DFT results

r2SCAN+rVV10 gives orthorhombic CsAg3Cl4 (Cmmm, orthorhombic) an electrons per atom (filled shells, Cs 5p) of 6.0, a band centre from the valence band top (filled shells, Cs 5p) of -7.92 eV, an electrons per atom (filled shells, Ag 4d) of 9.9, a band centre from the valence band top (filled shells, Ag 4d) of -2.85 eV, an electrons per atom (filled shells, Cl 3p) of 5.6 and a band centre from the valence band top (filled shells, Cl 3p) of -3.34 eV.
r2SCAN+rVV10 gives monoclinic Tl3SbCl6 (P2_1/c, monoclinic) an electrons per atom (filled shells, Tl 6s) of 1.9, a band centre from the valence band top (filled shells, Tl 6s) of -3.91 eV, an electrons per atom (filled shells, Tl 6p) of 0.8, an electrons per atom (filled shells, Sb 5s) of 2.0, a band centre from the valence band top (filled shells, Sb 5s) of -7.57 eV and an electrons per atom (filled shells, Sb 5p) of 1.9.
DFT-r2SCAN gives CsCl-type LiAu (Pm-3m, cubic) an electrons per atom (filled shells, Au 5d) of 9.8 and a band centre from the Fermi level (filled shells, Au 5d) of -4.46 eV.
r2SCAN+rVV10 predicts that monoclinic Na3Pu2SbTe6 (C2/m, monoclinic) has an electrons per atom (filled shells, Pu 6d) of 2.1, an electrons per atom (filled shells, Pu 5f) of 5.4, a band centre from the valence band top (filled shells, Pu 5f) of -0.57 eV, an electrons per atom (filled shells, Sb 5s) of 2.0, a band centre from the valence band top (filled shells, Sb 5s) of -8.33 eV and an electrons per atom (filled shells, Sb 5p) of 2.5.
DFT-r2SCAN predicts that LiAcNp2N4 (Cmcm) has an electrons per atom (filled shells, Ac 6d) of 1.3, a band centre from the Fermi level (filled shells, Ac 6d) of -3.06 eV, an electrons per atom (filled shells, Ac 5f) of 0.3, a band centre from the Fermi level (filled shells, Ac 5f) of -2.88 eV, an electrons per atom (filled shells, Np 6d) of 1.7 and a band centre from the Fermi level (filled shells, Np 6d) of -3.42 eV.
DFT-r2SCAN predicts that ScMnFeC2 (I-4m2) has an electrons per atom (filled shells, C 2p) of 3.4 and a band centre from the Fermi level (filled shells, C 2p) of -4.89 eV.
DFT-r2SCAN predicts that monoclinic La2(CN2)3 (C2/m, monoclinic) has an electrons per atom (filled shells, N 2p) of 3.8 and a band centre from the valence band top (filled shells, N 2p) of -3.08 eV.
DFT-r2SCAN gives monoclinic YAlGeO5 (C2/c, monoclinic) an electrons per atom (filled shells, Ge 4p) of 1.0, a band centre from the valence band top (filled shells, Ge 4p) of -4.79 eV, an electrons per atom (filled shells, O 2p) of 5.0 and a band centre from the valence band top (filled shells, O 2p) of -2.88 eV.
r2SCAN+rVV10 gives monoclinic TiIrTe4 (P2/m, monoclinic) an electrons per atom (filled shells, Ti 3d) of 2.8, a band centre from the Fermi level (filled shells, Ti 3d) of -2.43 eV, an electrons per atom (filled shells, Ir 5d) of 8.1, a band centre from the Fermi level (filled shells, Ir 5d) of -3.05 eV, an electrons per atom (filled shells, Te 5s) of 1.9 and a band centre from the Fermi level (filled shells, Te 5s) of -11.52 eV.
DFT-r2SCAN predicts that LaCuZnSi2 (I-4m2) has an electrons per atom (filled shells, La 5d) of 2.4, a band centre from the Fermi level (filled shells, La 5d) of -3.32 eV, an electrons per atom (filled shells, La 4f) of 0.2, a band centre from the Fermi level (filled shells, La 4f) of -2.05 eV, an electrons per atom (filled shells, Cu 3d) of 9.7 and a band centre from the Fermi level (filled shells, Cu 3d) of -3.86 eV.
r2SCAN+rVV10 predicts that monoclinic Tl3Bi2ScSe6 (C2/m, monoclinic) has an electrons per atom (filled shells, Sc 3d) of 1.6, an electrons per atom (filled shells, Se 4p) of 4.6 and a band centre from the valence band top (filled shells, Se 4p) of -2.55 eV.
DFT-r2SCAN predicts that tetragonal NiPt3Zn4 (I4/mmm, tetragonal) has an electrons per atom (filled shells, Ni 3d) of 9.1, a band centre from the Fermi level (filled shells, Ni 3d) of -1.43 eV, an electrons per atom (filled shells, Pt 5d) of 9.3, a band centre from the Fermi level (filled shells, Pt 5d) of -3.49 eV, an electrons per atom (filled shells, Zn 3d) of 10 and a band centre from the Fermi level (filled shells, Zn 3d) of -7.41 eV.
r2SCAN+U+rVV10 predicts that trigonal CoMn2O6 (P-31m, trigonal) has an electrons per atom (filled shells, Co 3d) of 6.9, a band centre from the valence band top (filled shells, Co 3d) of -3.66 eV, an electrons per atom (filled shells, Mn 3d) of 4.8, a band centre from the valence band top (filled shells, Mn 3d) of -3.83 eV, an electrons per atom (filled shells, O 2p) of 4.8 and a band centre from the valence band top (filled shells, O 2p) of -2.92 eV.
DFT-r2SCAN gives tetragonal La2HfRh4As3 (P-4m2, tetragonal) an electrons per atom (filled shells, Rh 4d) of 8.3, a band centre from the Fermi level (filled shells, Rh 4d) of -2.94 eV, an electrons per atom (filled shells, As 4s) of 1.5, a band centre from the Fermi level (filled shells, As 4s) of -11.97 eV, an electrons per atom (filled shells, As 4p) of 3.5 and a band centre from the Fermi level (filled shells, As 4p) of -4.27 eV.
DFT-r2SCAN gives TaRhAu2 (Pmma) an electrons per atom (filled shells, Ta 5d) of 3.8, a band centre from the Fermi level (filled shells, Ta 5d) of -3.21 eV, an electrons per atom (filled shells, Rh 4d) of 8.2, a band centre from the Fermi level (filled shells, Rh 4d) of -3.17 eV, an electrons per atom (filled shells, Au 5d) of 9.7 and a band centre from the Fermi level (filled shells, Au 5d) of -4.82 eV.
r2SCAN+rVV10 gives cubic HgCd7Te8 (F-43m, cubic) an electrons per atom (filled shells, Te 5p) of 5.1 and a band centre from the valence band top (filled shells, Te 5p) of -2.05 eV.
DFT-r2SCAN predicts that tetragonal LaNiAuGa2 (P4/nmm, tetragonal) has an electrons per atom (filled shells, La 5d) of 2.2, a band centre from the Fermi level (filled shells, La 5d) of -2.46 eV, an electrons per atom (filled shells, La 4f) of 0.2, a band centre from the Fermi level (filled shells, La 4f) of -1.71 eV, an electrons per atom (filled shells, Ni 3d) of 8.9 and a band centre from the Fermi level (filled shells, Ni 3d) of -1.76 eV.
DFT-r2SCAN gives orthorhombic YZrIn2 (Pmmm, orthorhombic) an electrons per atom (filled shells, Y 4d) of 2.2, a band centre from the Fermi level (filled shells, Y 4d) of -1.91 eV, an electrons per atom (filled shells, Zr 4d) of 3.1, a band centre from the Fermi level (filled shells, Zr 4d) of -1.52 eV, an electrons per atom (filled shells, In 5s) of 1.1 and a band centre from the Fermi level (filled shells, In 5s) of -5.96 eV.
r2SCAN+rVV10 gives orthorhombic Eu2CdP2 (Cmc2_1, orthorhombic) an electrons per atom (filled shells, Eu 5d) of 1.6, an electrons per atom (filled shells, Eu 4f) of 6.9, a band centre from the Fermi level (filled shells, Eu 4f) of -0.35 eV, an electrons per atom (filled shells, Cd 4d) of 9.9, a band centre from the Fermi level (filled shells, Cd 4d) of -9.81 eV and an electrons per atom (filled shells, P 3p) of 4.0.
DFT-r2SCAN gives tetragonal La2Ir4BiSb3 (P-4m2, tetragonal) an electrons per atom (filled shells, Bi 6s) of 1.7, a band centre from the Fermi level (filled shells, Bi 6s) of -11.79 eV, an electrons per atom (filled shells, Bi 6p) of 3.1, a band centre from the Fermi level (filled shells, Bi 6p) of -4.21 eV, an electrons per atom (filled shells, Sb 5s) of 1.5 and a band centre from the Fermi level (filled shells, Sb 5s) of -10.45 eV.
DFT-r2SCAN predicts that Ca3SbBO3 (P63/mmc) has an electrons per atom (filled shells, O 2p) of 5.2 and a band centre from the valence band top (filled shells, O 2p) of -4.59 eV.
r2SCAN+rVV10 predicts that monoclinic RbPuSnS3 (P2_1/m, monoclinic) has an electrons per atom (filled shells, Rb 4p) of 6.0, a band centre from the valence band top (filled shells, Rb 4p) of -11.73 eV, an electrons per atom (filled shells, Pu 6d) of 2.0, an electrons per atom (filled shells, Pu 5f) of 5.3, a band centre from the valence band top (filled shells, Pu 5f) of -0.65 eV and an electrons per atom (filled shells, Sn 5s) of 1.6.
DFT-r2SCAN gives tetragonal LaNiIrGe2 (I-4m2, tetragonal) an electrons per atom (filled shells, La 5d) of 2.2, a band centre from the Fermi level (filled shells, La 5d) of -2.85 eV, an electrons per atom (filled shells, La 4f) of 0.2, a band centre from the Fermi level (filled shells, La 4f) of -2.10 eV, an electrons per atom (filled shells, Ni 3d) of 8.8 and a band centre from the Fermi level (filled shells, Ni 3d) of -2.35 eV.
DFT-r2SCAN gives NbCuIn2 (P4/mmm) an electrons per atom (filled shells, In 5p) of 2.2 and a band centre from the Fermi level (filled shells, In 5p) of -3.85 eV.